Simulation summary

compound, system, method, remark, "log10 of the surface reaction rate constant relative to the adsorbed state, k in s⁻¹, T = 400 °C"
amorphous SiO2 with 4.1 OH/nm², "reaction O-[C4H12NSi]* + WF6 → O-WF5* + [C4H12NSi]F at a full inhibitor layer of bis(dimethylamino)dimethylsilane (bound by SiMe2(NMe2)2 + H* → SiC4H12N* + C2H7N; 2.1 per nm²), less one molecule per cell,, 1.45 nm² periodic slab, gas held at 10 Pa", transition-state theory on rev-vdW-DF2//r²SCAN+rVV10, not checked against measurements; one patch of a glass that a learned potential made; the reference layer relaxed to a lower form; the slab has a lower form; with estimated vibrations, -4.0